Computed values

Task: estimate the LAK result for L21 TiRu<sub>2</sub>Si (+0.5% uniaxial strain along [110]).
Answer: energy relative to the unstrained cell 0.380 meV/atom and uniaxial stress, positive in tension 1.786 GPa

Task: estimate the rev-vdW-DF2 result for ZrPt2Se6 (space group C2/m) (+2.4% biaxial strain in the (001) plane, other dimensions held).
Answer: energy relative to the unstrained cell 7.991 meV/atom and mean in-plane stress, positive in tension 2.298 GPa

Q: What does PET-MAD-S 1.6 (machine-learned potential) give for W<sub>18</sub>O<sub>49</sub> (tungsten violet oxide) (space group P2/m) (+1.5% biaxial strain in the (001) plane, other dimensions held)?
A: The energy relative to the unstrained cell is 8.873 meV/atom and the mean in-plane stress, positive in tension is 6.998 GPa.

Q: What does r²SCAN give for NaBiTi<sub>2</sub>O<sub>6</sub> (NBT) (space group R3) (+2.4% biaxial strain in the (0001) plane, other dimensions held)?
A: The energy relative to the unstrained cell is 13.59 meV/atom and the mean in-plane stress, positive in tension is 7.654 GPa.

Q: What does rev-vdW-DF2 give for AuCl<sub>3</sub> (gold trichloride) (space group P2<sub>1</sub>/c) (-1% uniaxial strain along [100])?
A: The energy relative to the unstrained cell is 0.165 meV/atom and the uniaxial stress, positive in tension is -0.182 GPa.

Task: estimate the PET-OMat-S (machine-learned potential) result for β-niobium subcarbide (space group P-31m) (+2.25% shear strain between [11-20] and [1-100]).
Answer: energy relative to the unstrained cell 1.808 meV/atom and shear stress 1.953 GPa

Task: estimate the GGA-PBEsol result for orthorhombic tridymite (silicon dioxide) (space group C222<sub>1</sub>) (+2.4% biaxial strain in the (010) plane, other dimensions held).
Answer: energy relative to the unstrained cell 1.534 meV/atom and mean in-plane stress, positive in tension 0.804 GPa

Task: estimate the GGA-PBEsol result for In<sub>4</sub>Al<sub>2</sub>NAs<sub>5</sub> (space group P3m1) (-2% biaxial strain in the (0001) plane).
Answer: energy relative to the unstrained cell 8.100 meV/atom and mean in-plane stress, positive in tension -2.653 GPa

Q: What does SevenNet-l3i5 (machine-learned potential) give for NiPtTe<sub>10</sub> (space group C2/m) (+1% biaxial strain in the (001) plane)?
A: The energy relative to the unstrained cell is 0.774 meV/atom and the mean in-plane stress, positive in tension is 0.428 GPa.

Q: What does MACE-MPA-0 (machine-learned potential) give for Ca<sub>6</sub>HfS<sub>8</sub> (space group Fm-3m) (-3% uniaxial strain along [111])?
A: The energy relative to the unstrained cell is 4.924 meV/atom and the uniaxial stress, positive in tension is -2.110 GPa.

Q: What does GGA-PBEsol give for Ag<sub>2</sub>GeTe<sub>3</sub> (space group Cmc2<sub>1</sub>) (-4.5% biaxial strain in the (100) plane, other dimensions held)?
A: The energy relative to the unstrained cell is 41.11 meV/atom and the mean in-plane stress, positive in tension is -3.862 GPa.

Task: estimate the r2SCAN+D3(BJ) result for ZrTe<sub>5</sub> (zirconium pentatelluride) (space group Cmcm) (+2.25% shear strain between [001] and [010]).
Answer: energy relative to the unstrained cell 0.110 meV/atom and shear stress 0.047 GPa

Q: What does PET-MAD-S 1.6 (machine-learned potential) give for Hf5ZrSe8 (space group P1) (-0.5% uniaxial strain along [001])?
A: The energy relative to the unstrained cell is 0.208 meV/atom and the uniaxial stress, positive in tension is -0.637 GPa.

Task: estimate the CHGNet 0.3.0 (machine-learned potential) result for CoMn (space group P3m1) (+1.2% biaxial strain in the (10-10) plane).
Answer: energy relative to the unstrained cell 1.923 meV/atom and mean in-plane stress, positive in tension 2.300 GPa

Task: estimate the rigid-ion Morse (force field) result for TiGeO<sub>4</sub> (space group I-4) (+1.5% biaxial strain in the (001) plane) (remark: doubtful).
Answer: energy relative to the unstrained cell 2.268 meV/atom and mean in-plane stress, positive in tension 1.086 GPa

Task: estimate the vdW-DF-cx result for Sn<sub>2</sub>Si<sub>5</sub>C (space group I-4) (+2.4% biaxial strain in the (001) plane).
Answer: energy relative to the unstrained cell 9.352 meV/atom and mean in-plane stress, positive in tension 2.963 GPa

Task: estimate the MACE-MPA-0 (machine-learned potential) result for IrCo<sub>3</sub> (space group Imm2) (-1.6% biaxial strain in the (001) plane).
Answer: energy relative to the unstrained cell 9.265 meV/atom and mean in-plane stress, positive in tension -8.012 GPa

Q: What does MACE-MPA-0 (machine-learned potential) give for TiPdGe (space group Pnma) (-0.5% biaxial strain in the (100) plane)?
A: The energy relative to the unstrained cell is 0.578 meV/atom and the mean in-plane stress, positive in tension is -1.190 GPa.

Q: What does r²SCAN give for VW<sub>4</sub>Ge<sub>3</sub> (space group I4/mcm) (+0.75% biaxial strain in the (001) plane)?
A: The energy relative to the unstrained cell is 2.329 meV/atom and the mean in-plane stress, positive in tension is 3.444 GPa.

Q: What does Stillinger-Weber (force field) give for CdHgS<sub>2</sub> (space group R3m) (-0.75% biaxial strain in the (10-10) plane)?
A: The energy relative to the unstrained cell is 1.070 meV/atom and the mean in-plane stress, positive in tension is -0.921 GPa.

Q: What does PET-OMat-S (machine-learned potential) give for ZrTiZnGa (space group I-4m2) (-3.6% biaxial strain in the (001) plane)?
A: The energy relative to the unstrained cell is 16.18 meV/atom and the mean in-plane stress, positive in tension is -4.303 GPa.

Q: What does CHGNet 0.3.0 (machine-learned potential) give for titania(B) (-1% uniaxial strain along [100])?
A: The energy relative to the unstrained cell is 0.525 meV/atom and the uniaxial stress, positive in tension is -1.361 GPa.

Task: estimate the MACE-MPA-0 (machine-learned potential) result for NbV<sub>3</sub>Mo<sub>2</sub>Si<sub>2</sub> (space group Pmm2) (+0.5% uniaxial strain along [010]).
Answer: energy relative to the unstrained cell 0.379 meV/atom and uniaxial stress, positive in tension 1.672 GPa

Task: estimate the PET-OMAD-S (machine-learned potential) result for Ca<sub>4</sub>AgSnN<sub>2</sub> (space group Amm2) (+1.2% uniaxial strain along [001]).
Answer: energy relative to the unstrained cell 0.618 meV/atom and uniaxial stress, positive in tension 0.753 GPa